| compound | space group | functional | result |
|---|---|---|---|
| MnRhTeO<sub>6</sub> | No. 163 | HSE06 | magnitude of the largest Mn magnetic moment within atomic spheres 4.33 Bohr magnetons; magnitude of the largest Rh magnetic moment within atomic spheres 0.44 Bohr magnetons |
| BaInCr<sub>2</sub>O<sub>8</sub> | No. 147 | HSE06 | magnitude of the largest Cr magnetic moment within atomic spheres 0.77 Bohr magnetons |
| LaRh<sub>4</sub>O<sub>8</sub> | No. 166 | HSE06 | magnitude of the largest O magnetic moment within atomic spheres 0.24 Bohr magnetons; magnitude of the largest Rh magnetic moment within atomic spheres 0.16 Bohr magnetons |
| Li<sub>3</sub>CdF<sub>6</sub> | No. 146 | HSE06 | magnitude of the largest Cd magnetic moment within atomic spheres 0.20 Bohr magnetons; magnitude of the largest F magnetic moment within atomic spheres 0.16 Bohr magnetons |
| Ag2Ni2SbO6 | C2/m | HSE06 | magnitude of the largest Ni magnetic moment within atomic spheres 1.72 Bohr magnetons |
| Ac<sub>3</sub>Ga<sub>6</sub>O<sub>14</sub> | No. 150 | HSE06 | magnitude of the largest O magnetic moment within atomic spheres 0.20 Bohr magnetons |
| Mo4O11 | Cc | HSE06 | magnitude of the largest Mo magnetic moment within atomic spheres 1.18 Bohr magnetons; magnitude of the largest O magnetic moment within atomic spheres 0.10 Bohr magnetons |
| Ba<sub>2</sub>CoSbO<sub>6</sub> | No. 12 | HSE06 | magnitude of the largest Co magnetic moment within atomic spheres 3.07 Bohr magnetons; magnitude of the largest O magnetic moment within atomic spheres 0.15 Bohr magnetons |
| RbMnH<sub>2</sub>Cl<sub>8</sub> | No. 2 | HSE06 | magnitude of the largest Mn magnetic moment within atomic spheres 3.14 Bohr magnetons; magnitude of the largest Cl magnetic moment within atomic spheres 0.41 Bohr magnetons |
| Cu<sub>3</sub>MoS<sub>4</sub> | No. 215 | HSE06 | magnitude of the largest Mo magnetic moment within atomic spheres 0.58 Bohr magnetons |
| Ba<sub>3</sub>AcIr<sub>2</sub>O<sub>9</sub> | No. 194 | HSE06 | magnitude of the largest Ir magnetic moment within atomic spheres 0.61 Bohr magnetons; magnitude of the largest O magnetic moment within atomic spheres 0.12 Bohr magnetons |
| KTlCu2F6 | Fm-3m | HSE06 | magnitude of the largest Cu magnetic moment within atomic spheres 0.88 Bohr magnetons |
| Cs<sub>2</sub>InF<sub>6</sub> | No. 186 | HSE06 | magnitude of the largest F magnetic moment within atomic spheres 0.20 Bohr magnetons |
| Na<sub>3</sub>Hg<sub>2</sub>PdO<sub>6</sub> | No. 12 | HSE06 | magnitude of the largest O magnetic moment within atomic spheres 0.24 Bohr magnetons; magnitude of the largest Hg magnetic moment within atomic spheres 0.14 Bohr magnetons |
| Li<sub>3</sub>ScTi<sub>2</sub>S<sub>6</sub> | No. 2 | HSE06 | magnitude of the largest Ti magnetic moment within atomic spheres 0.79 Bohr magnetons |
| Rb<sub>2</sub>KF<sub>6</sub> | No. 38 | HSE06 | magnitude of the largest F magnetic moment within atomic spheres 0.48 Bohr magnetons |